First-principles data

Within optB88-vdW//rev-vdW-DF2, H$_{2}$O* on (CH$_{3}$)$_{3}$CN-precovered Mo(321), 3.0 (CH$_{3}$)$_{3}$CN nm⁻² (1.67 nm² cell) (remark: the same calculation in rev-vdW-DF2 missed its lab check on clean surfaces; the layer rearranges into a lower form than its reference; the search may have missed a lower arrangement of the layer; the clean surface's cell may differ in width) is found to have a change in adsorption energy from the clean surface (positive if weaker) of 0.06 eV. CH2CH2OH adsorbed on Rh(111) precovered with 1.9 acac per nm² (1.57 nm² cell, acac: acetylacetonate) was studied in r2SCAN+rVV10//rev-vdW-DF2 (remark: the same calculation in rev-vdW-DF2 missed its lab check on clean surfaces; the slab's lower magnetic state isn't used; the clean surface's cell may differ in width), where its change in adsorption energy from the clean surface (positive if weaker) equals -0.22 eV.